Calculated properties

single-layer GeSe with the SnS-type structure, at +2% strain along the armchair axis with the other axis held, in a form with the polar displacement turned along the zigzag axis, on the polar form's lattice
functional: GGA-PBEsol
remark: not checked against measurements
energy measured from that of the polar phase: 49.41 meV per 4-atom cell

single-layer GeS with the SnS-type structure, at -4% biaxial strain, in a form with the cell's two metals shifted opposite ways, on the polar form's lattice
functional: r2SCAN meta-GGA
remark: not checked against measurements; the gap closes away from the polar form, so it's sensitive to the k-mesh
energy measured from that of the polar phase: 258.93 meV per 4-atom cell

single-layer SnTe with the SnS-type structure, at +4% strain along the armchair axis with the other axis held, in a form with the polar displacement turned along the zigzag axis, on the polar form's lattice
functional: r2SCAN+rVV10
remark: not checked against measurements
energy measured from that of the polar phase: 61.88 meV per 4-atom cell

an SnS-type monolayer of SnS, at +4% biaxial strain, in a form with the cell's two metals shifted opposite ways, on the polar form's lattice
functional: r2SCAN+rVV10
remark: not checked against measurements
energy measured from that of the polar phase: 98.34 meV per 4-atom cell

single-layer SnSe with the SnS-type structure, at -2% biaxial strain, in a form with no polar shift, on the polar form's lattice
functional: r2SCAN meta-GGA
remark: not checked against measurements
energy measured from that of the polar phase: 93.06 meV per 4-atom cell